Crystal	Space group	Theory	Result
C13H8Cl2N6O2	P-1, No. 2	r²SCAN+rVV10	avg. Bader vol. (C) 9.7 Å³; avg. Bader vol. (H) 5.7 Å³; avg. Bader vol. (O) 16.3 Å³; avg. Bader vol. (N) 11.9 Å³; avg. Bader vol. (Cl) 29.5 Å³
CuAs2O6	C2/m, No. 12	r²SCAN+U	avg. Bader vol. (Cu) 9.4 Å³; avg. Bader vol. (As) 5.8 Å³; avg. Bader vol. (O) 11.4 Å³